Simulation summary

Q: What does r²SCAN give for a Zn atom (bonded to 4 O; 3.23 Å from the defect) at interstitial H (charge +1; as a hydroxyl; nearest metals Zn at 2.3 Å, Ga at 2.4 Å, Zn at 2.8 Å, In at 3.0 Å and Ga at 3.1 Å) in amorphous InGaZnO4 (remark: such values missed their lab check; a learned potential made the glass; the structure isn't a minimum in HSE06; includes a lasting rearrangement of the glass; the sign means little, as η is near 1)?
A: The quadrupole coupling C_Q of ⁶⁷Zn is -10.3 MHz and the field-gradient asymmetry η is 0.93.